Simulation summary

Q: What does r2SCAN give for Sn₅S₂SeTe₂ (R3̄m, #166) (2 GPa)?
A: The relative change in volume ΔV/V0 is -3.579 %.